DFT results

When interstitial N at the coincidence interface of C54 TiSi2(001) with Ta-terminated WC-type TaN(0001) (most stable interstitial site, one solute atom per 1.38 nm², matched at 7:19 surface cells, rotated by 4.2°, TaN strained by -1.2% and -1.8%, with a the shortest axis and c the longest) is calculated with r2SCAN (remark: not checked against measurements; an idealized interface, with no sites tried inside the TaN; the host has moments that may be an artifact), the interstitial segregation energy with respect to bulk TiSi₂ (negative if segregation is exothermic) is -2.27 eV. We ran RPBE on interstitial F at the coherent interface of C54 TiSi2(001) with O-terminated α-quartz SiO2(0001) (one solute atom in 0.59 nm², cells matched 1:1 at the surfaces, in-plane twist 0.1°, SiO₂ strains -2.9% and -3.4%, abc setting ordered shortest to longest) (remark: not checked against measurements; an idealized interface, with no sites tried inside the SiO2) and found that its E_seg at the most stable site, relative to a bulk TiSi₂ interstitial site (negative = bound) is -3.69 eV. We ran r2SCAN+rVV10 on interstitial C at the coincidence interface of C54 TiSi2(001) with two sheets of graphene (one solute atom per 0.59 nm², matched at 1:4 surface cells, rotated by 0.1°, graphene strained by -2.8% and -3.4%, with a the shortest axis and c the longest) (remark: not checked against measurements; an idealized interface, with no sites tried inside the graphene) and found that its E_seg at the most stable site, relative to a bulk TiSi₂ interstitial site (negative = bound) is -1.57 eV. When interstitial H at the coincidence interface of C54 TiSi2(001) with Ru(0001) (0.79 nm² of interface per impurity atom, 1:3 surface cell coincidence, in-plane misorientation 29.9°, Ru slab strained by 2% and 1.4%, a axis shortest and c axis longest) is calculated with PBEsol (remark: not checked against measurements; an idealized interface, with no sites tried inside the Ru), the E_seg at the most stable site, relative to a bulk TiSi₂ interstitial site (negative = bound) is -0.09 eV. When N in an interstitial position at the (011) twin GB of C54 TiSi₂ (areal solute density 1/1.13 nm⁻², indices referred to a cell with a < b < c) is calculated with RPBE (remark: not checked against measurements), the E_seg at the most stable site, relative to a bulk TiSi₂ interstitial site (negative = bound) is -0.27 eV. We ran r2SCAN on interstitial N at the metastable form of the coincidence interface of C54 TiSi2(001) with N-terminated TiN(111) (one solute atom in 1.38 nm², cells matched 7:19 at the surfaces, in-plane twist 4.2°, TiN strains -3.1% and -3.6%, abc setting ordered shortest to longest) (remark: not checked against measurements; an idealized interface, with no sites tried inside the TiN; the clean interface may be only metastable) and found that its E_seg at the most stable site, relative to a bulk TiSi₂ interstitial site (negative = bound) is -1.80 eV.